First-principles data

We ran GGA-PBEsol on thoreaulite (Ta2SnO6) (ε_biax = -4.5% in the (010) plane) (remark: doubtful) and found that its CBM effective mass is 1.45 m_0.

When C8H4N2S2 (P21/c) (at 6 GPa) is calculated with HSE06+D3, the CBM effective mass is 3.74 m_0.

We ran r2SCAN+D3(BJ) on C18H12Br4 (P-1) ((001)-plane biaxial strain: +2.4%, cell clamped out of plane) (remark: doubtful) and found that its CBM effective mass is 0.70 m_0.

When Al1 Nb1 O6 Pb2 (Fm-3m) (uniaxially strained by +2.4% along [110]) is calculated with optB88-vdW (remark: doubtful), the CBM effective mass is 0.58 m_0.

We ran r2SCAN+D3(BJ) on C2 N2 S2 Se1 (Pnma) (at 1 GPa) and found that its CBM effective mass is 0.73 m_0.

When CdMnS2 (Cm) (-0.5% biaxial strain in the (100) plane) is calculated with GGA-PBEsol, the CBM effective mass is 0.26 m_0.

When Se1 Sn1 (P21/m) is calculated with HSE (remark: doubtful), the CBM effective mass is 0.21 m_0.

We ran v2-sregTM on As1 Na3 S4 (I-43m) and found that its CBM effective mass is 0.62 m_0.

When Ag1 I6 Na1 (P-1) (ε_biax = +0.75% in the (001) plane) is calculated with r²SCAN, the CBM effective mass is 1.31 m_0.

We ran GGA-PBEsol on Mg1 Rh2 S4 (Fd-3m) and found that its CBM effective mass is 0.34 m_0.

We ran LDA on C26H8Cl2F14N2O4 (P-1) (remark: doubtful) and found that its CBM effective mass is 2.34 m_0.

When Ge1 Si13 (Cm) (at 0.5 GPa) is calculated with LDA (remark: doubtful), the CBM effective mass is 0.25 m_0.

When Cd5 Hg1 S3 Te3 (Cm) (ε_biax = +0.8% in the (001) plane) is calculated with LAK, the CBM effective mass is 0.11 m_0.

We ran PBEsol+D3(BJ) on Ba1 Bi1 O6 Sb1 (P312) (in the BaBiAsO6 lattice) and found that its CBM effective mass is 0.50 m_0.

When TlNiGaF6 (P312) is calculated with GGA-PBEsol, the CBM effective mass is 3.73 m_0.

When As2 Cu1 Na5 (R-3m) is calculated with r²SCAN, the CBM effective mass is 0.18 m_0.